Simulation summary

We ran r²SCAN+rVV10 on the band of the bend of OH bonded to Si (the highest in wavenumber of 3 such; one mode per cell) at the reacting site after the step (O)2Hf(NEtMe)2* + H2O → (O)2Hf(NEtMe)(OH)* + HNEtMe (earlier: Hf(NEtMe)4 binds at O-H and loses NEtMe as HNEtMe, then the grafted group loses NEtMe as HNEtMe to another O-H) on a-SiO2 surface at a coverage of 4.1 OH/nm² (1.5 nm² cell) (remark: such values missed their lab check in r2SCAN+rVV10; one small patch, and a learned potential made the glass; the product may have lower forms) and found that its harmonic wavenumber is 1144 cm-1 and its harmonic wavenumber with D in place of H is 827 cm-1.